At the r²SCAN level, the (11-20) facet of Au2AgZn (R-3m, #166) (8.6 Å film) shows a vacuum work function of 4.4 eV.

At the HSE level, the (100) facet of Ba2Mn3As2O2 (I4/mmm, #139) (5.9 Å film) (remark: not the ground state; doubtful) shows a vacuum work function of 2.8 eV.

At the LDA level, the (010) facet of FeAsSe (P2_1/c, #14) (11.6 Å film) shows a vacuum work function of 4.7 eV.

According to GGA-PBEsol, a film with its surfaces parallel to the (101) planes of CuInSn (about 11 Å thick ({111} on the underlying cubic axes), with Bi for the outermost In) has a vacuum work function of 4.1 eV.

At the GGA-PBEsol level, In_{Nb} in a sheet of NbTe2 (1 in 12) shows a vacuum work function of 5.0 eV.

According to LDA, the (001) facet of Ba2NiO4 (I4/mmm, #139) (6.4 Å film) has a vacuum work function of 3.3 eV.

According to HSE, the (111) surface of TiRh3 (Pm-3m) (13.2 Å film) has a vacuum work function of 4.5 eV.

According to LDA, the (100) facet of VNi2Ga (I4/mmm, #139) (7.8 Å film) has a vacuum work function of 4.8 eV.

According to r²SCAN, a (311) film of Ag (about 10 Å thick, with Pt for the outermost Ag) has a vacuum work function of 5.4 eV.

At the r²SCAN level, the (11-20) facet of Ag4CuIn3 (P3m1, #156) (6.1 Å film) shows a vacuum work function of 4.3 eV.

At the GGA-PBEsol level, the (110) facet of GaGe2Sb (I-42d, #122) (10.4 Å film) shows a vacuum work function of 4.4 eV.

According to GGA-PBEsol, the (100) facet of HfTiCu3 (P4/nmm, #129) (4.8 Å film) has a vacuum work function of 4.1 eV.

According to GGA-PBEsol, the (001) facet of BaPdIn (C2/m, #12) (22.8 Å film) has a vacuum work function of 2.3 eV.

At the HSE level, a film with its surfaces parallel to the (100) planes of Ca6GaAl (about 13 Å thick ({110} on the underlying tetragonal axes), with In for the outermost Al) shows a vacuum work function of 3.0 eV.

At the TASK level, the (010) facet of Sr2PdAg (P2_1/m, #11) (4.6 Å film) shows a vacuum work function of 2.1 eV.

According to LDA, the (100) facet of U2Ni2Sn (P4/mbm, #127) (10.0 Å film) has a vacuum work function of 3.7 eV.